First-principles data

[r2SCAN+rVV10] KPbGeBr5 (space group C2/c): volume = 35.4 Å³ per atom
[r2SCAN+rVV10] La5Bi4Te (space group Immm): interband ε2 (0.5 eV) = 1.0, interband ε2 (0.75 eV) = 0.48, interband ε2 (1 eV) = 0.79, interband ε2 (1.25 eV) = 3.7, interband ε2 (1.5 eV) = 8.2, interband ε2 (2 eV) = 10
[r2SCAN+U] SrLaNiO4 (space group Cmcm): magnetisation = 0.13 T, spin polarisation at Fermi level = 100 %
[r2SCAN meta-GGA] Ti8AuSn2 (space group C2/m): volume = 17.9 Å³ per atom
[r2SCAN meta-GGA] La2CoInGa (space group P4/mmm): bulk modulus = 60 GPa
[r2SCAN meta-GGA] PuMn2 (space group R-3m): plasma frequency = 2.75 eV, rms Fermi velocity = 3.06 ×10⁵ m/s, resistivity times mean free path = 21.2 ×10⁻¹⁶ Ω m², lowest plasma frequency = 2.62 eV, highest plasma frequency = 2.98 eV, resistivity times mean free path along best axis = 19.7 ×10⁻¹⁶ Ω m²
[r2SCAN+rVV10] C6H18Br4N2Po (space group Cc): energy above hull = 60 meV/atom, cohesive energy = 3.75 eV/atom, density = 2.81 g/cm³, formation energy with spin-orbit coupling = -0.321 eV/atom
[r2SCAN+U shifted to the HSE06 gap] CoW(PO4)2 (space group P21/m): refractive index at 589 nm (at 38° from c) = 1.88, refractive index at 589 nm (at 40° from a) = 1.90, refractive index at 589 nm (along b) = 1.98